DFT results

1. interstitial C in a stack of amorphous Al2O3 between Mo(110) electrodes with 6.2 more O per nm², in the electrode's outer plane at interface 1, 8.9×10¹³ per cm²: r2SCAN (remark: one site in one model) length of the C atom's shortest bond, to Mo 1.97 Å, Bader charge of the C atom -1.47 e
2. a-Al$_2$O$_3$/a-SiO$_2$ interface with a nearby oxygen vacancy, 1.7 Å from interface 1 in a-SiO$_2$, coordinated by 2 Si: HISS (remark: one site in one model; not converged with the cell's size; the same calculation in HSE06 missed its lab check) transition level above valence band of amorphous Al2O3 (+2/0) 3.37 eV
3. gas-phase dissociative electron attachment e⁻ + Al(MeCp)Me → Al(MeCp) + CH3⁻: ωB97M-V//ωB97X-D3(BJ) (remark: not checked against measurements) thermochemical threshold energy at 0 K 0.90 eV
4. In-Ga-Zn oxide (amorphous, 3:2:1 metal atomic ratio), O atom (bonded to 3 In and 1 Ga at 1.85 to 2.32 Å), quenched, defect-free, sample ID 2: r2SCAN (remark: such values missed their lab check; a learned potential made the glass; the sign means little, as η is near 1) quadrupole coupling C_Q of ¹⁷O -2.69 MHz, field-gradient asymmetry η 0.97
5. gaseous RhCp(CO)(py), name: carbonyl(cyclopentadienyl)(pyridine)rhodium: ωB97M-V//ωB97X-D3(BJ) Rh 4d share of the orbital emptied by vertical ionization 49 %, C 2p share of the orbital emptied by vertical ionization 44 %, O 2p share of the orbital emptied by vertical ionization 4 %, root-mean-square radius of the orbital emptied by vertical ionization 1.9 Å
6. In-Ga-Zn oxide (amorphous, 2:2:1 metal atomic ratio), Ga atom (with a share of the trapped electrons; neighbours O at 1.95, 2.03 and 2.03 Å; nearest metal Zn at 2.50 Å; 2.89 Å from the defect) at interstitial H (charge -1; as a hydroxyl; nearest metals Zn at 2.5 Å, In at 2.7 Å, In at 2.8 Å, Ga at 2.9 Å and Zn at 2.9 Å): LAK on r²SCAN geometries (remark: such values missed their lab check; a learned potential made the glass; it may ionize in a larger cell; metals trap two of the electrons, and in HSE06 such forms are almost never as stable as charge +1; includes a lasting rearrangement of the glass) quadrupole coupling C_Q of ⁷¹Ga -23.9 MHz, field-gradient asymmetry η 0.76
7. dried a-SiO$_2$ with strained, exposed Si sites and 1.4 free OH/nm², reaction O-H* + GeH4 → O-GeH3* + H2, 1.45 nm² of surface per supercell: r²SCAN+rVV10 (remark: one patch of a glass that a learned potential made; the slab has a lower form) Bader charge of the reacting O atom at the transition state -1.50 e, Bader charge of the reacting Ge atom at the transition state 1.57 e
8. gaseous NbH, name: niobium monohydride: ωB97X-D3(BJ) Hirshfeld charge on the Nb atom 0.22 e, Hirshfeld charge on the H atom -0.22 e, Hirshfeld spin population on the Nb atom 3.96, Hirshfeld spin population on the H atom 0.04
9. In-Ga-Zn oxide (amorphous, 1:3:2 metal atomic ratio), H on metal at interstitial H (charge -1): LAK on r²SCAN geometries (remark: such values missed their lab check, which had only other elements; a learned potential made the glass; some sites aren't minima in HSE06; some sites include a lasting rearrangement of the glass; most sites probably have a lower form) size of the quadrupole coupling C_Q of ²H (mean over 20 sites) 0.064 MHz, size of the quadrupole coupling C_Q of ²H (lowest of 20 sites) 0.037 MHz, size of the quadrupole coupling C_Q of ²H (highest of 20 sites) 0.086 MHz, scatter (1σ) of the size of the quadrupole coupling C_Q of ²H (over 20 sites) 0.015 MHz, size of the quadrupole coupling C_Q of ²H (mean over the 4 sites where it's bonded to 1 Ga) 0.077 MHz, size of the quadrupole coupling C_Q of ²H (mean over the 3 sites where it's bonded to 1 Ga and 1 Zn) 0.069 MHz
10. the reaction Mo(CO)6* → Mo(CO)5* + CO* on Si-terminated tetragonal MoSi2(112) precovered with 15.7 Si per nm², 1.65 nm² cell: RPBE//rev-vdW-DF2 (remark: this method puts whole depositions too far uphill; the surface itself rearranges; the layer rearranges into a lower form than its reference; the search may have missed a lower arrangement of the layer; the layer is metastable) reaction energy (each species adsorbed separately) 0.35 eV
11. 4H-SiC in P63mc, Zn on Si's site, in its lowest form at each charge: r2SCAN (remark: not checked against measurements) lowest principal value of the elastic dipole (positive if it expands the crystal) (charge -1, Fermi level at the valence band top) 1.0 eV, middle principal value of the elastic dipole (positive if it expands the crystal) (charge -1, Fermi level at the valence band top) 7.8 eV, highest principal value of the elastic dipole (positive if it expands the crystal) (charge -1, Fermi level at the valence band top) 12.4 eV
12. dissociative electron capture by Ni(CO)$_3$(PF$_3$) in the gas phase giving Ni(CO)$_3$ + PF$_3$⁻: ωB97M-V//ωB97X-D3(BJ) (remark: not checked against measurements) thermochemical threshold energy at 0 K 1.44 eV
13. zinc telluride (ZnTe) in F$\bar{4}$3m, Mn substituting for Zn at an intrinsic stacking fault (ISF) on (111), net charge 0 e: PBEsol on r²SCAN geometries (remark: not checked against measurements) segregation energy (on the site nearest the fault plane, negative if bound) -0.017 eV
14. Gd/F co-doped o-HfO$_2$ (nonpolar Pbcn, Gd on 3.12% of cation sites, F on 1.56% of anion sites), fully relaxed Hf$_{31}$GdO$_{63}$F supercell, one special quasi-random structure: r²SCAN+rVV10 (remark: not checked against measurements) shortest edge of the pseudocubic cell 4.925 Å, middle edge of the pseudocubic cell 5.211 Å, longest edge of the pseudocubic cell 5.712 Å
15. Ga$_2$Cl$_4$H$_2$(s) → Ga$_2$Cl$_4$H$_2$(g), 2 formula units per primitive cell of the C2/c molecular crystal: r²SCAN-D4//rev-vdW-DF2 (remark: the same calculation in rev-vdW-DF2 missed its lab check on differences between like compounds) static sublimation energy (no vibrations) 81.9 kJ/mol, sublimation enthalpy at 298 K 76.8 kJ/mol, D4 dispersion part of the static sublimation energy 41.8 kJ/mol
16. dangling-bond center Ga2In≡As• with added F near the interface of Al$_2$O$_3$-capped In$_{0.5}$Ga$_{0.5}$As(110), interface 2: lower (110) face of In$_{0.5}$Ga$_{0.5}$As abutting Al$_2$O$_3$, 1.0 Å into In$_{0.5}$Ga$_{0.5}$As: HSE06 (remark: one site in one model; a metastable level; a lower structure may be missing; the passivant doesn't stay bonded at the defect; the defect moves or rebonds away from this site; its depth differs with its charge; this method missed its lab check) transition level above valence band of In0.5Ga0.5As (-1/-2) 0.19 eV